{"formula": "OH-terminated amorphous SiO2 (4.1 OH nm⁻²)", "case": "H2O adsorbed on a full inhibitor layer of trimethoxy(propyl)silane (bound by Si(nPr)(OMe)3 + H* → SiC5H13O2* + CH4O; 2.8 per nm²), 1.45 nm² supercell", "xc": "HSE06-D3(BJ)//r2SCAN+rVV10", "remark": "r2SCAN+rVV10 missed its lab check on layers' densities and losses; one patch of a glass that a learned potential made; the slab has a lower form", "adsorption energy of the intact molecule, negative when bound [eV]": -0.38}
{"formula": "trigonal Pd2Al3", "sg": "P-3m1, No. 164", "case": "complex of one Pd atom on an Al site and one Al vacancy", "xc": "RPBE + transition-state theory with r2SCAN vibrations", "remark": "the same calculation in r2SCAN missed its lab check on diffusion in compounds; its lowest form is 2 × Al vacancy plus Pd interstitial; a lower path may exist", "log10 of the defect diffusion coefficient along the c axis in cm²/s at 300 °C": -10.9}
{"formula": "elementary step CH2NH* + * → CHNH* + H* on Cu(111)", "xc": "r2SCAN+rVV10//rev-vdW-DF2", "remark": "the same calculation in rev-vdW-DF2 missed its lab check", "E_a from the adsorbed reactant [eV]": 1.02, "transition-state energy referenced to the vapor-phase reactant [eV]": 0.10}
{"formula": "substitution of C3H4N2 for H2O in aqueous [Hg(H2O)6]²⁺ to form [Hg(C3H4N2)(H2O)5]²⁺", "case": "ligand, in any protonation state: pyrazole", "xc": "ωB97M-V/SMD//B3LYP-D4 with no outer waters", "remark": "this method missed its lab check; the method's mean absolute error on like measurements is 8.1 log units", "log K for binding at 25 °C": 4.8, "standard reaction Gibbs energy at 25 °C [kJ mol⁻¹]": -27.4}
{"formula": "H-loss channel forming AsBr2⁻ in DEA to gaseous AsHBr2", "xc": "B2GP-PLYP-D3(BJ)//ωB97X-D3(BJ)", "remark": "not checked against measurements; a ground state's spin is unsure", "thermochemical onset at 0 K [eV]": 0.81}
{"formula": "amorphous indium gallium zinc oxide with an atomic ratio of In:Ga:Zn = 5:1:6", "case": "Zn atom (bonded to 5 O at 1.94 to 2.47 Å), melt-quench model no. 3, without defects", "xc": "HSE06 on r2SCAN geometries", "remark": "such values missed their lab check; a learned potential made the glass", "QCC C_Q for Zn-67 [MHz]": 18.8}
{"formula": "HCO(ads) → CO(ads) + H(ads) on Si-terminated IrSi(011) (axes b < a < c)", "xc": "RPBE//rev-vdW-DF2", "remark": "not checked against measurements", "reaction energy for separately adsorbed reactants and products [eV]": -0.16}
{"formula": "near-interface Ge vacancy in a pseudomorphic Si0.75Ge0.25/Si(001) heterostructure", "case": "2.1 Å deep in Si0.75Ge0.25, measured from interface 1, 4-fold coordinated by Si", "xc": "HSE", "remark": "one site in one model; a nearby site is lower; a lower state of another sort isn't counted; this method missed its lab check; includes rebonding", "position of the vertical -1 → -2 level above the top of the valence band of Si0.75Ge0.25 [eV]": 0.87, "relaxation energy after the vertical transition from charge -1 to -2 [eV]": 0.35, "position of the vertical -2 → -1 level above the top of the valence band of Si0.75Ge0.25 [eV]": 0.43, "relaxation energy after the vertical transition from charge -2 to -1 [eV]": 0.08, "configuration coordinate displacement ΔQ for the -1/-2 transition [amu^½ Å]": 3.9}
{"formula": "MeNH2 adsorbed on Ru(0001), with a full layer of H in fcc hollows", "case": "coverage 0.99 per nm², intact", "xc": "vdW-DF2", "remark": "not checked against measurements", "adsorption energy E_ads (negative = exothermic) [eV]": -0.38}
{"formula": "hexagonal SiC", "sg": "P63mc, No. 186", "case": "4H, uniaxial tensile stress along [0001]", "xc": "r²SCAN", "transverse strain along [2-1-10] at 15% tensile strain [%]": -0.4, "transverse strain along [2-1-10] at 16.2% tensile strain [%]": -0.4, "transverse strain along [2-1-10] at 17.5% tensile strain [%]": -0.3}
{"formula": "amorphous indium gallium zinc oxide with an atomic ratio of In:Ga:Zn = 2:2:1", "case": "In atom (with a share of the trapped electrons; neighbours O at 2.30, 2.31, 2.53 and 2.61 Å; nearest metal In at 2.99 Å; 3.05 Å from the defect) at interstitial H (charge -1; as a hydroxyl; nearest metals Ga at 2.4 Å, In at 2.4 Å, Zn at 2.5 Å, Zn at 2.7 Å and In at 3.1 Å)", "xc": "LAK ΔSCF on r2SCAN geometries", "remark": "not checked against measurements; a learned potential made the glass; metals trap two of the electrons, and in HSE06 such forms are almost never as stable as charge +1; includes a lasting rearrangement of the glass; without the cell's charged background, about 0.2 eV higher per unit of positive charge", "In 3d core-level binding energy shift relative to the In average in the defect-free film [eV]": 0.05}
{"formula": "gas-phase reaction SiHMe(OEt)2 → SiH(OEt)2 + Me", "xc": "a collision-limit estimate on r2SCAN-D4//PBE0-D3(BJ)", "remark": "not checked against measurements", "upper-limit estimate of log10(k_∞ / s⁻¹) at T = 200 °C": -21.5, "upper-limit estimate of log10(k_∞ / s⁻¹) at T = 300 °C": -14.5, "upper-limit estimate of log10(k_∞ / s⁻¹) at T = 400 °C": -9.5}
{"formula": "reaction of Si(OH)2F-NHSiH3 (SiN cluster model) with liquid water to break the Si-N bond", "case": "microsolvated by 3 additional waters, in pure water, associative channel", "xc": "DLPNO-CCSD(T)/CBS//B3LYP-D4 plus ωB97M-V/SMD solvation", "remark": "this method missed its lab check; in ωB97M-V/SMD it lies below a neighboring minimum, so is no barrier from that side", "G_rel of the 2nd TS (H transfer, 25 °C, reference: reactants at infinite separation) [kJ mol⁻¹]": 53.6}
{"formula": "GeAsSe", "sg": "Pnna", "case": "Cl on Se's site", "xc": "r2SCAN+rVV10 with HSE06 band edges", "remark": "a charge may not be stable; such peaks were too low in GaN; this method missed its lab check on levels", "vertical emission energy for radiative hole capture by the 0 state [eV]": 0.89}
{"formula": "first transition state in the aqueous cleavage of the Si-O bond of Si(OPO(OH)2)(OSiH3)2-OSiH3 (a cluster model of SiO2) by H3PO4", "case": "3 further explicit waters, etchant at 1 mol/L, associative path; at this point: Si-O forms and H transfer", "xc": "B3LYP-D4/C-PCM", "Si–O distance to the leaving group [Å]": 1.658, "magnitude of the imaginary vibrational frequency [1/cm]": 540, "Si-O distance (forming bond) [Å]": 1.932, "angle between the forming bond and the leaving-group bond [°]": 87}
{"formula": "monoclinic Ga2O3", "case": "point defect C_i, charge +4, Cs symmetry, local vibrational mode: the 2nd highest of 4 found about its light atoms", "xc": "r²SCAN", "remark": "its lab check passed, but had no case like this; further local modes may be missing", "ν_harm [1/cm]": 1377, "harmonic LVM frequency (defect carbon as ¹³C instead of ¹²C) [1/cm]": 1338}
{"formula": "polar orthorhombic (Pca21) Hf0.5Zr0.5O2", "case": "(101) film, +1% biaxial strain, Hf16Zr16O64 SQS cell, single domain, axis 1 = long axis, axis 3 ∥ P (fluorite reference)", "xc": "r²SCAN", "remark": "not checked against measurements", "effective piezoelectric coefficient d33,f of a clamped film along the film normal [pm/V]": -3.46}
{"formula": "splitting of surface-bound Si2H6 into 2 surface-bound SiH3 fragments on silicon-terminated Mo3Si(110)", "xc": "r2SCAN+rVV10//rev-vdW-DF2", "remark": "not checked against measurements; an adsorbate has partly split", "reaction energy for separately adsorbed reactants and products [eV]": -0.89}
{"formula": "polar o-Hf0.5Zr0.5O2 co-doped on the cation sublattice with Y (12.5%) and W (6.25%)", "case": "fully relaxed, one Hf13Zr13Y4W2O64 special quasirandom structure (SQS), single-domain, x_1 along the long axis and x_3 along P, with P referenced to fluorite", "xc": "HSE", "remark": "not checked against measurements", "elastic modulus C11 [GPa]": 282, "elastic modulus C22 [GPa]": 366, "elastic modulus C33 [GPa]": 367, "elastic modulus C23 [GPa]": 119, "elastic modulus C13 [GPa]": 78, "elastic modulus C12 [GPa]": 108}
{"formula": "the gas-phase dissociative ionization e⁻ + Ti(OiPr) → Ti⁺ + OiPr + 2 e⁻", "xc": "PBE0-D3(BJ)//ωB97X-D3(BJ)", "remark": "not checked against measurements; a ground state's spin is unsure", "thermochemical onset at 0 K [eV]": 10.62}
{"formula": "α-Al2O3", "sg": "R-3c, No. 167", "case": "H_i–H_i pair, lowest formation energy configuration for each q", "xc": "DD-r2SCAN", "remark": "not checked against measurements", "trace of the relaxation volume tensor for q = +2, E_F at the VBM [Å³]": 7.8, "V_rel (q = +2, E_F = CBM) [Å³]": 23.9, "sensitivity of the defect formation energy to biaxial tensile strain in the (001) plane, charge state +2, electron chemical potential at the VBM [meV/%]": 36, "strain derivative of the defect formation energy for uniaxial stress along [100] (tensile strain positive), charge state +2, E_F at the VBM, minimum over defect orientations [meV/%]": -6, "max ∂E_form/∂ε for [100] uniaxial stress, tension positive, maximum taken over orientations, charge state q = +2, ε_F = VBM [meV/%]": 22}
{"formula": "the aqueous cleavage of the Si-O bond of Si(CH2NH2)(OH)2-OSiH3 (a cluster model of a low-k film or a silane's monolayer) by OH⁻", "case": "3 further explicit waters, etchant at 1 mol/L, associative path", "xc": "ωB97M-V/SMD//B3LYP-D4", "remark": "this method missed its lab check", "ΔE‡_elec(gas) contribution to ΔG‡ (25 °C) [kJ mol⁻¹]": 60.9, "continuum solvation contribution to the Gibbs energy of activation at 25 °C [kJ mol⁻¹]": -5.9, "ZPE correction to the activation free energy at 25 °C [kJ mol⁻¹]": -2.5, "thermal enthalpy term in the activation free energy at 25 °C [kJ mol⁻¹]": -5.0, "−TΔS‡ at 25 °C [kJ mol⁻¹]": 12.5}
{"formula": "freestanding (001)-oriented HfO2 thin film 2 cation layers thick, cut from the ferroelectric orthorhombic Pca2_1 phase", "case": "polar axis ∥ c, 2 (O → 2 F)/26 Å² on each face, +/− faces defined by as-cut P", "xc": "PBEsol on r2SCAN+rVV10 geometries", "remark": "not checked against measurements; the film left that phase as it relaxed, and what it became depends on the search; rough, as the bare film leaves this phase", "ΔE per O → 2 F exchange vs. the bare slab (HF in, H2O out, negative if favorable) [eV]": -2.226}
{"formula": "near-interface regular In–O bond, a-Al2O3 on a-In3GaZn2O8", "case": "1.7 Å into the amorphous In3GaZn2O8 from interface 1, total charge 0, reaction: In-O + H2 → In-H + H-O", "xc": "r2SCAN + transition-state theory with a kT/h prefactor", "remark": "one path at one site in one model; may include a change elsewhere in the stack; not checked against measurements", "log10 of the forward rate constant (s⁻¹) from the ZPE-corrected barrier at 125 °C": 6.9, "log10 of the forward rate constant (s⁻¹) from the ZPE-corrected barrier at 400 °C": 9.6}
{"formula": "pristine tungsten (110) surface", "case": "one impact of a neutral 15 eV Ar atom, normal incidence, impact parameters 0.87 Å to top-layer W and 0.84 Å to W at depth 2.1 Å, slab at 0 K, depth measured from the topmost host atom, positive inward", "xc": "r2SCAN molecular dynamics", "remark": "one trajectory, not a mean", "increase in potential energy at t = 162.3 fs [eV]": 3.45, "increase in potential energy at t = 246.3 fs [eV]": 2.64}
{"formula": "gas-phase dissociative ionization e⁻ + MoCl4(OtBu) → MoCl4⁺ + OtBu + 2 e⁻", "xc": "r2SCAN-D4//ωB97X-D3(BJ)", "remark": "not checked against measurements", "thermochemical onset at 0 K [eV]": 11.12}
{"formula": "amorphous indium gallium zinc oxide with an atomic ratio of In:Ga:Zn = 2:1:1", "case": "In atom (neighbours O at 2.11, 2.12, 2.17, 2.20 and 2.21 Å; nearest metal Ga at 3.10 Å; 4.76 Å from the defect) at an O vacancy holding one H (charge 0; as H on metal; the missing O was bonded to 1 In, 1 Ga and 1 Zn; nearest metals Zn at 2.0 Å, Ga at 2.2 Å, In at 2.2 Å, Ga at 3.0 Å and Zn at 3.5 Å)", "xc": "HSE06 on r2SCAN geometries", "remark": "a learned potential made the glass; the structure isn't a minimum in HSE06; it may ionize in a larger cell; this form is never the stable one in HSE06", "s-orbital spin population in the atom's PAW sphere [electrons]": 0.005, "on-site p spin magnetisation within the PAW radius [electrons]": 0.007, "d-orbital spin population in the atom's PAW sphere [electrons]": 0.005}
{"formula": "reaction MoH(EtCp)* → Mo(EtCp)* + H* on Mo(110)", "xc": "harmonic transition-state theory on r2SCAN+rVV10//rev-vdW-DF2", "remark": "the same calculation in rev-vdW-DF2 missed its lab check on barriers", "base-10 logarithm of the forward reaction rate constant in s⁻¹ at 200 °C": 7.0, "base-10 logarithm of the forward reaction rate constant in s⁻¹ at 300 °C": 8.2, "base-10 logarithm of the forward reaction rate constant in s⁻¹ at 400 °C": 9.1, "log₁₀(k_−1/s⁻¹), reverse step, per site with θ = 1 for each reacting adsorbate, T = 300 °C": 8.5}
{"formula": "amorphous indium gallium zinc oxide with an atomic ratio of In:Ga:Zn = 3:2:1", "case": "In atom (bonded to 5 O; 3.94 Å from the defect) at interstitial H (charge +1; as a hydroxyl; nearest metals Zn at 2.4 Å, Ga at 2.5 Å, In at 2.6 Å, In at 2.9 Å and Ga at 3.0 Å)", "xc": "LAK on r2SCAN geometries", "remark": "such values missed their lab check, which had only other elements; a learned potential made the glass", "quadrupole coupling constant C_Q of ¹¹⁵In [MHz]": 264}
{"formula": "third transition state in the aqueous cleavage of the Si-Ge bond of SiH(SiH3)2-GeH3 (a cluster model of SiGe) by F⁻", "case": "3 further explicit waters, etchant at 1 mol/L, associative path; at this point: Si-O forms and H transfer", "xc": "ωB97M-V/SMD//B3LYP-D4", "charge of the central Si in Knizia's intrinsic atomic orbital scheme [e]": 0.74, "IAO-derived partial atomic charge on the Ge being displaced [e]": -0.12, "WBI(Si–O, forming)": 0.39}
{"formula": "reaction [MoF(OH)3(H2O)2](aq) ⇌ [MoF(OH)4(H2O)]⁻(aq) + H⁺(aq)", "xc": "ωB97M-V/SMD//B3LYP-D4 with no outer waters and a literature proton hydration energy", "remark": "this method missed its lab check; the method's mean absolute error on like measurements is 4.1 log units", "ionisation constant pKa at 25 °C": 5.9, "standard reaction Gibbs energy at 25 °C [kJ mol⁻¹]": 33.5}
{"formula": "sinoite (Si2N2O)", "case": "Va_N–Al_Si pair, charge -1, spin 1/2, about C1 symmetry, nucleus: Si with 1 O at 1.63 Å and 3 N at 1.70 to 1.73 Å, 2.95 Å from the atom with the most spin", "xc": "DD-PBE0 on HSE06 geometries", "net spin within the atom's Voronoi cell [electrons]": 0.011}